Calculated properties

a Mo2PtC(10-10) slab in #164 (t_film = 5.0 Å) was studied in v2-sregTM (remark: doubtful), where its density of states within about 0.2 eV of the Fermi level equals 0.776 states/eV per atom.

a ZrPbO4(110) slab in #88 (t_film = 7.4 Å) was studied in r²SCAN+rVV10, where its theoretical band gap equals 1.18 eV.